Computed values

| Formula | Symmetry | Case | Theory | Remark | Result | expt. |
|---|---|---|---|---|---|---|
| InGaB2As4 | Cm | - | r2SCAN-L | - | harmonic average of the effective mass of holes over crystal directions 0.148 m₀; median optical excitation energy 3.919 eV | - |
| Pb4SSe2Te | C2/m | +1.5% (001) biaxial strain, out-of-plane dimension fixed | rev-vdW-DF2 | doubtful | harmonic average of the effective mass of holes over crystal directions 0.134 m₀ | - |
| CsDyO2 | R-3m | cell parameters taken from RbDyO2 | PBEsol+SOC | - | magnetization M 1.23 μB/atom | - |
| Ti3Nb3CN5 | P3m1 | - | r2SCAN+rVV10 | - | electronic DOS in a window of about ±0.4 eV centered on the Fermi energy 0.441 states/eV per atom | - |
| Ga5N3As2 | R3m | - | PET-OMat-S (machine-learned potential) | - | formation energy per atom -0.13 eV per atom | - |
| AlIn5P6 | P31m | - | HSE | - | computed smallest direct gap 1.851 eV | - |
| PtPd5As | P4/mmm | -0.75% biaxial strain in the (001) plane | r²SCAN | - | electronic DOS in a window of about ±0.2 eV centered on the Fermi energy 0.593 states/eV per atom; total energy per atom referenced to zero strain 1.286 meV/atom; average of the two in-plane principal stresses (tension taken as positive) -1.674 GPa | - |
| Ni2CuSn4 | R-3m | -1% biaxial strain in the (0001) plane | PET-OMAD-S (machine-learned potential) | - | total energy per atom referenced to zero strain 1.808 meV/atom; average of the two in-plane principal stresses (tension taken as positive) -1.602 GPa | - |
| CdSn2Se3 | I4/mmm | - | DFT-LDA | - | V/N 24.3 A^3/atom | - |
| Pb2GeZnTe4 | Cmmm | - | PET-OMat-S (machine-learned potential) | - | formation energy per atom -0.19 eV per atom | - |
| HgZn2S2Te | P3m1 | - | Stillinger-Weber (force field) | - | K0 91 GPa | - |
| Mg3Y3RhAgCu | P-6 | - | LAK | doubtful | electronic DOS in a window of about ±0.2 eV centered on the Fermi energy 0.763 states/eV per atom | - |
| Pb2SeTe | - | sheet, cell parameters taken from Sn2SeTe | DFT-LDA | - | harmonic average of the effective mass of holes over crystal directions 0.088 m₀ | - |
| C14H9I | Pnma | at 3 GPa | HSE06+D3(BJ) | - | computed bandgap energy 3.17 eV | - |
| U2NiZnSn2 | P-6m2 | - | PBEsol+SOC | - | magnetization M 0.68 μB/atom | - |
| Li6H2ClF3 | Cm | - | HSE | - | V/N 10.1 A^3/atom | - |
| MoNi3 | Pmmn | +1.6% biaxial strain in the (001) plane | EAM (force field) | - | total energy per atom referenced to zero strain 3.390 meV/atom; average of the two in-plane principal stresses (tension taken as positive) 2.788 GPa | - |
| BaMnOsO6 | P312 | - | r²SCAN | - | maximum atom-resolved spin moment 2.848 μ_B | - |
| In4SiS3 | Cmmm | - | PET-OMAD-S (machine-learned potential) | - | V/N 21.4 A^3/atom | - |
| MgMnRu4Ga2 | P4/mmm | 67% unlike-species pairs, P4/mmm ordering | r²SCAN | - | electronic DOS in a window of about ±0.4 eV centered on the Fermi energy 0.729 states/eV per atom; spin polarization around the Fermi energy 25.99 %; maximum atom-resolved spin moment 3.092 μ_B | - |
| NiSi | Pmmn | +1.8% shear deformation between [010] and [100] | DFT-LDA | - | electronic DOS in a window of about ±0.2 eV centered on the Fermi energy 0.270 states/eV per atom; average Fermi velocity 5.945 10⁵ m/s; total energy per atom referenced to zero strain 1.671 meV/atom; shear component of the stress tensor 2.719 GPa | - |
| Mg6TiO8 | Fm-3m | - | rigid-ion Morse (force field) | - | V/N 10.3 A^3/atom | - |
| MgHfCu4 | F-43m | - | r²SCAN | - | formation energy per atom -0.14 eV per atom | - |
| Pb2VMo2Se10 | P-3m1 | - | HSE | - | computed bandgap energy 0.00 eV | - |
| CsBaBi | P4/nmm | at 3 GPa | GLLB-SC | - | computed smallest direct gap 1.946 eV | - |
| AgGa4AlSe8 | P-42m | - | GGA-PBEsol | - | K0 39 GPa | - |
| In2Al4N3As3 | P3m1 | - | GGA-PBEsol | - | V/N 17.7 A^3/atom | - |
| A-type La2O3 | - | - | GW (G₀W₀@PBE) | - | computed smallest direct gap 5.503 eV | La2O3 (C-form, Ia-3): optical gap = 5.6 eV (film, onset of strong absorption, UV absorption edge) |
| Co2Ir3NiAl6 | Pm | - | OFR2 | doubtful: it includes the strain energy of another functional's geometry | formation energy per atom -0.78 eV per atom | - |
| Sc4MgZnGa2 | P4/mmm | - | vdW-DF | - | electronic DOS in a window of about ±0.2 eV centered on the Fermi energy 0.732 states/eV per atom | - |
| ZrTaNi2Ge4 | P4mm | +1.2% shear strain between [001] and [100] | r²SCAN | - | average nearest-neighbor distance 2.525 Å; shortest Ge–X distance (X in the first shell) 2.348 Å; longest Ge bond length in the first coordination shell 2.882 Å | - |
| Au7Pd2In2 | Immm | - | MACE-MPA-0 (machine-learned potential) | - | V/N 19.0 A^3/atom | - |